Computed values

TaRhNi2 (P4/mmm) | DFT-PBEsol | formation energy -0.5 eV/atom
Cs3In3Sb2 (R-3m) | DFT-PBEsol | formation energy -0.2 eV/atom